Task: estimate the PBEsol ΔSCF on r2SCAN+rVV10 geometries result for a surface W atom (bonded to 10 W, and to O of the adsorbate; 0.1 Å above the adsorbate-free surface's top heavy atom; one of 3 alike) beside reacted Si(nPr)(OMe)3 (split into C5H13O2Si (on W) and CH3O (on W)) on bare W(110) slab (coverage 0.67 per nm²) (remark: its lab check passed, but had no case like this; other products may be lower).
Answer: binding energy of the W 4f7/2 photoemission line (zero at the Fermi level, calibrated using one measured line) 31.43 eV and W 4f7/2 BE shift from the substrate signal 0.04 eV

Task: estimate the LAK on r2SCAN geometries result for cadmium-doped AlAs (F-43m) with a dopant concentration of 6.8×10²⁰ atoms/cm³ (3.12% of the aluminum replaced) (periodic array of neutral dopants, at the undoped r2SCAN lattice, no spin-orbit coupling) (remark: the same calculation in HSE06 missed its lab check; the mass is rough, as the band is strongly mixed).
Answer: hole effective mass from the plasma frequency 0.595 m₀ and unscreened Drude plasma energy 1.26 eV

Q: What does GGA-PBEsol give for Zn hopping along the Rh/TiN coincidence interface (Rh(111) ∥ TiN(111), N-terminated) (matched at 16:13 surface cells, rotated by 13.9°, TiN strained by -0.4% and -0.4%) (remark: the same calculation in r2SCAN missed its lab check; an idealized interface)?
A: The E_m(Zn_Rh–V_Rh) along [1̄01] is 1.95 eV and the E_m(Zn_Rh–V_Rh) along [12̄1] is 1.95 eV.

Q: What does ωB97M-V//ωB97X-D3(BJ) give for gaseous V(OH)(OEt)3 (name: triethoxo(hydroxo)vanadium) (remark: not checked against measurements)?
A: The vertical ionisation energy (VIE) is 7.84 eV, the adiabatic ionization energy (AIE) is 7.06 eV, the vertical electron affinity is 0.51 eV, the EA (adiabatic) is 1.51 eV and the E(neutral) − E(anion) at the anion's equilibrium geometry is 2.26 eV.

Q: What does HSE06 + a hydrogenic model with r2SCAN's band mass give for a substitutional cadmium impurity at the gallium site (CdGa) in AlGa₇As₈ (F4̄3m, No. 216) (an ordered alloy, on the 24g site with 4 As neighbours at a mean 2.46 Å) (remark: spin-orbit coupling matters here, and is left out; not checked against measurements)?
A: The acceptor level (0/-) above E_v is 0.04 eV and the acceptor level (0/-) below E_c is 1.45 eV.

Task: estimate the DD-r2SCAN result for a titanium vacancy (VTi) in rutile titanium dioxide (net spin 1 μB at charge -1 and 0 μB at charge -2, in a metastable form at charge -2) (remark: one charge is never the lowest (negative U); depends on the cell's size; such values missed their lab check).
Answer: E_em^vert (e⁻ capture, initial q = -1) 0.26 eV and vertical photoionisation energy for electron release from charge state -2 3.29 eV

Task: estimate the HISS result for an O vacancy near the interface of monoclinic HfO2(001) on amorphous SiO2 (1.5 Å into the monoclinic HfO2 from interface 1) (remark: one site in one model; a metastable level in HSE06; the defect moves or rebonds away from this site; the same calculation in HSE06 missed its lab check).
Answer: (+2/+1) charge transition level above the VBM of monoclinic HfO₂ 4.83 eV and (-1/-2) charge transition level above the VBM of monoclinic HfO₂ 5.95 eV

Task: estimate the r2SCAN on HSE06 geometries result for a boron–boron defect pair (BAl–BAl) in aluminum nitride (charge -1, spin 1/2, about C1 symmetry, nucleus: Al with 4 N at 1.89 to 1.94 Å, 2.47 Å from the atom with the most spin) (remark: this charge is never the stable one).
Answer: quadrupole coupling constant C_Q(²⁷Al) -2.01 MHz and spin-up minus spin-down electron count in the atom's Voronoi cell 0.068 electrons

Q: What does r²SCAN give for a NH₂-treated Ga dangling bond (N3 back-bonded) near the SiO₂/Al₀.₂₅Ga₀.₇₅N interface on the polar faces (0.6 Å into the Al0.25Ga0.75N from interface 1, the metal face, (0001), of Al0.25Ga0.75N against SiO2) (remark: one site in one model; the site was built around H, so may be tight; a lower structure may be missing; its depth differs with its charge; not checked against measurements)?
A: The E_bind (>0 = bound) relative to free NH₂•, charge +1 before and after is 1.41 eV.

Q: What does ωB97M-V/SMD//B3LYP-D4 give for the TS2 structure on the V–O cleavage pathway of VO(OH)₂-OVO(OH)₂ (a molecular model of V₂O₅) reacting with HCl in water (3 further explicit waters, etchant at 1 mol/L, its parts already together, a path on which the metal first binds the new group; at this point: H transfer)?
A: The Wiberg bond order between the central V and the leaving O is 0.72, the q_IAO(central V) is 1.33 e and the leaving O atom charge (IAO) is -0.81 e.

Q: What does r2SCAN + one-dimensional multiphonon theory with HSE06 coupling give for the oxygen self-interstitial (Oᵢ) in hafnium oxide (Pca2₁, No. 29) (net spin 0 μB at charge 0 and 1 μB at charge -1) (remark: a lower electronic state was found; one charge is never the lowest (negative U); from an extrapolated curve; such values missed their lab check badly, and real capture can be far faster)?
A: The σ_n (direct multiphonon, 300 K, q = 0) is 8.1e-16 cm².

Q: What does PBE0-D3(BJ)//ωB97X-D3(BJ) give for the gas-phase dissociative ionization e⁻ + S(NHMe)(NEtMe) → S(NHMe) + NEtMe⁺ (rearranged) + 2 e⁻ (remark: not checked against measurements)?
A: The thermochemical onset at 0 K is 7.28 eV.

Task: estimate the LAK on r2SCAN geometries result for an O atom (bonded to 1 Ga and 2 Zn; 2.95 Å from the defect) at an O vacancy holding two H (charge +2; as one H on metal and a hydroxyl; the missing O was bonded to 4 Zn; nearest metals Zn at 1.9 Å, Zn at 2.0 Å, Zn at 2.4 Å, Zn at 2.7 Å and Zn at 3.5 Å) in amorphous Ga-Zn-O with Ga:Zn = 1:5 (remark: such values missed their lab check; a learned potential made the glass).
Answer: ¹⁷O quadrupolar coupling constant C_Q 5.34 MHz

Q: What does PBEsol on r2SCAN geometries give for one impact of a neutral 50 eV Ar atom on bare Ru(0001) (incident along the normal, on a line that passes 0.77 Å from Ru at the top and 1.30 Å from Ru 2.0 Å below the top, slab at 0 K, at the moment of the greatest force on the projectile) (remark: not checked against measurements; one trajectory, not a mean)?
A: The potential energy referenced to the undisturbed surface and a distant projectile is 26.86 eV.

Q: What does r²SCAN give for polar orthorhombic ZrO₂ (space group 29) with a cation-site Ce fraction of 12.5% ((111) film at +2% biaxial strain, one quasi-random Zr28Ce4O64 cell, uniform polarization reversal with the polar and spacer layers swapping roles) (remark: not checked against measurements)?
A: The barrier height for polarization switching is 16.5 meV per formula unit, the relative energy of the reversed state (initial state = 0, dopants not redistributed) is 5.4 meV per formula unit and the ferroelectric polarization P_s along c, half of the total reversal 2P_s is 39.5 μC cm⁻².

Task: estimate the r²SCAN result for a Zn atom (bonded to 4 O; 2.40 Å from the defect) at interstitial H (charge +1; as a hydroxyl; nearest metals Zn at 2.3 Å, Zn at 2.4 Å, Zn at 2.6 Å, Zn at 2.7 Å and Zn at 2.8 Å) in amorphous In-Zn oxide (In:Zn = 1:5) (remark: not checked against measurements; a learned potential made the glass; includes a lasting rearrangement of the glass; without the cell's charged background, about 0.2 eV higher per unit of positive charge; with the core hole its sign may differ).
Answer: initial-state ΔBE(Zn 1s) vs. the Zn mean in the defect-free film -0.07 eV and initial-state Zn 1s core-level binding energy shift relative to the same atom in the defect-free structure -0.01 eV

Q: What does rev-vdW-DF2 give for MoO₂F₂ on Zn-precovered Mo(110) (14.3 Zn/nm²) (1.12 nm² cell) (remark: this method missed its lab check on clean surfaces; it may split as it lands)?
A: The change in adsorption energy relative to the clean surface (positive = weaker binding) is 2.93 eV.

Q: What does DD-PBE0 on HSE06 geometries give for a substitutional tin impurity at the magnesium site (SnMg) in magnesium oxide (charge +1, spin 1/2, about Oh symmetry, nucleus: Mg with 6 O at 2.06 to 2.11 Å, 4.25 Å from the atom with the most spin, mean of 6 alike) (remark: this charge is never the stable one)?
A: The ²⁵Mg quadrupolar coupling constant C_Q is -1.40 MHz and the spin-up minus spin-down electron count in the atom's Voronoi cell is 0.008 electrons.

Q: What does HSE06 give for H interstitial near the amorphous HfO₂/amorphous In₂O₃ interface (3.4 Å into the amorphous HfO2 from interface 1, bonded to 1 O at charge +1, bonded to 2 Hf at charge -1) (remark: one site in one model; one charge is only metastable; its depth differs with its charge; this method missed its lab check; includes rebonding)?
A: The E − E_V of amorphous In₂O₃ for the vertical 0 → +1 transition is 0.06 eV, the Franck-Condon shift in the final state of the 0 → +1 charge transition is 5.82 eV and the configuration-coordinate difference ΔQ between the +1 and 0 charge states is 16.9 amu^½ Å.

Task: estimate the r2SCAN+rVV10 result for the short-circuited TiB₂/wz-Zn₀.₆₇Mg₀.₃₃O/TiB₂ heterostructure (Ti-terminated electrodes, all layers (0001)-oriented) (8 cation planes thick, ordered alloy with zigzag chains of the rarer cation, AlB2-type TiB2 strained to fit the film, single domain) (remark: this method missed its lab check; the electrode is strained by up to 7.3%; an interface reacted; carriers spilled into the film in r2SCAN+rVV10, so barriers and fields reflect a pinned band edge, not the interface; includes any change in the interface's bonding).
Answer: Φ_n(P away from electrode) − Φ_n(P toward electrode) -1.74 eV and effective interfacial screening length -0.085 Å

Task: estimate the r²SCAN result for an O atom (bonded to 2 In and 2 Zn; 3.28 Å from the defect) at an O vacancy holding two H (charge 0; as two H on metals; the missing O was bonded to 4 Zn; nearest metals Zn at 1.7 Å, Zn at 2.0 Å, Zn at 2.5 Å, Zn at 3.1 Å and Zn at 3.4 Å) in amorphous In-Zn-O with In:Zn = 1:3 (remark: not checked against measurements; a learned potential made the glass; includes a lasting rearrangement of the glass; with the core hole its sign may differ).
Answer: initial-state ΔBE(O 1s) vs. the O mean in the defect-free film -0.14 eV and initial-state O 1s core-level binding energy shift relative to the same atom in the defect-free structure -0.16 eV

Q: What does HSE06 give for an yttrium–chlorine defect pair (YAl–ClO) in sapphire (alumina) (charge 0, spin 1/2, about C1 symmetry, nucleus: Al with 6 O at 1.83 to 2.02 Å, 2.89 Å from the atom with the most spin) (remark: this charge is never the stable one; the isotropic part lacks core polarization)?
A: The smallest-magnitude principal value of the ²⁷Al hyperfine tensor is 18.8 MHz, the intermediate-magnitude principal value of the ²⁷Al hyperfine tensor is 19.4 MHz and the aluminum-27 A-tensor principal value with the largest magnitude is 20.3 MHz.

Task: estimate the ωB97M-V/SMD//B3LYP-D4 result for Zr-N cleavage by F⁻(aq) in ZrF₃-NHZr(OH)₃ (oxidized Zr nitride surface, cluster model) (3 further explicit waters, etchant at 1 mol/L, a path on which the metal first binds the new group) (remark: this method missed its lab check; the metal has fewer neighbors than in many solids, so may react far more easily than its film; the metal may hold too few waters; ωB97M-V's barriers on metals are below measured ones; forms with a further bridge, which can be much lower, were left out).
Answer: gas-phase electronic contribution to ΔG‡ at 25 °C 111.3 kJ/mol, continuum solvation correction ΔΔG_solv to the free-energy barrier at 25 °C -38.0 kJ/mol, ΔZPE‡ at 25 °C 0.9 kJ/mol, thermal contribution to the activation enthalpy (excluding zero-point energy) at 25 °C -2.2 kJ/mol and contribution of the entropy of activation to ΔG‡ at 25 °C (−TΔS‡) 4.6 kJ/mol

Task: estimate the r2SCAN-D4/SMD//B3LYP-D4 result for the HCl-assisted oxidation by H₂O₂ in water of the Si-Ge bond in a SiH(GeH₃)₂-GeH₃ cluster representing SiGe (3 further explicit waters, etchant at 1 mol/L, its parts already together, one-step oxidation) (remark: this method missed its lab check; the change with temperature is unreliable; another saddle is lower in this method; ωB97M-V's barriers for Ge and SiGe are far above those from measured etch rates).
Answer: log10 of the Eyring rate constant per bond (s⁻¹) at 80 °C and 1 M preassociated etchant -4.7